Computed values

| crystal | space group | case | experimental value | method | remark | result |
|---|---|---|---|---|---|---|
| Pt7SnSb2 | No. 139 | - | - | DFT (r2SCAN) | - | V/N 18.1 Å3/atom |
| MgAg2SnS4 | No. 111 | - | - | hybrid DFT (HSE06) | - | calculated largest Eg near the Fermi energy 1.660 eV; calculated E_gap (HOMO-LUMO) 1.660 eV |
| Pb5SnSe6 | P-3m1 | neutral Pb vacancy (site 1 of 3), 36-atom cell, from the pure elements | - | DFT (r2SCAN) | - | formation energy 1.87 eV |
| Ti2CrZn | No. 123 | (110) surface, 6.5 Å film | - | hybrid DFT (HSE06) | - | work function φ 4.35 eV |
| tetragonal zircon BiVO4 | - | P_V defect, 25% P | - | DFT (r2SCAN) | - | calculated largest Eg near the Fermi energy 3.054 eV; calculated E_gap (HOMO-LUMO) 3.054 eV |
| V7W2Mo2 | No. 12 | - | - | DFT (PBEsol) | - | lowest ω_opt(Γ) (< 0 if imaginary) 130.3 1/cm |
| rutile SnO2 | - | Cu_Sn defect, 1 in 8 | - | r2SCAN+rVV10 | - | calculated E_gap (HOMO-LUMO) 0.000 eV |
| KN3 | No. 166 | (10-10) surface, 10.7 Å film | - | PBEsol+D3(BJ) | doubtful: it includes the strain energy of another functional's geometry | surface energy per unit area 0.39 J m-2 |
| Co2Pt3Ni | No. 147 | v_Pt^0 defect, 36-atom cell | - | DFT-LDA | - | electronic density of states near the Fermi level (within about 0.4 eV) 1.268 states/eV per atom; spin polarization P close to the Fermi level -47.23 %; total magnetization of the cell 30.38 μ_B; largest local magnetic moment (spin contribution) 1.853 μ_B |
| MgRh2BiO6 | R3 | - | - | PBEsol+DMFT | - | largest lasting magnetic moment of any d shell in the paramagnetic regime 0.083 μ_B; largest equal-time local magnetic moment of any d shell 1.167 μ_B |
| ZrAuGa2 | P4/mmm | Li substituting for Ga, 1 in 16 | - | DFT (r2SCAN) | - | electronic density of states near the Fermi level (within about 0.4 eV) 0.389 states/eV per atom |
| B-Ta2O5 | - | (001) surface, 8.0 Å film | Ta2O5 (phase not stated): band gap = 4.0 eV (n-type) | hybrid DFT (HSE06) | - | calculated band gap 4.38 eV |
| Hf3SnSe6Te2 | - | As_Te defect (next to 3 Hf) in a sheet, 1 in 6 | - | HISS | - | electronic density of states near the Fermi level (within about 0.4 eV) 0.126 states/eV per atom |
| VMo2S4 | P-1 | Cr substituting for Mo, 1 in 8 | - | DFT (r2SCAN) | doubtful: the cells may be in different spin or electronic states, so their differences needn't come from the stated change | spin polarization P close to the Fermi level 4.92 %; total magnetization of the cell 0.164 μ_B |
| Ba3SrCu2As2O2 | No. 6 | - | - | DFT (PBEsol) | - | formation energy per atom -1.44 eV per atom |
| Sc3Zr2Co2 | No. 12 | - | - | BEEF-vdW | doubtful: it includes the strain energy of another functional's geometry | formation energy per atom -0.21 eV per atom |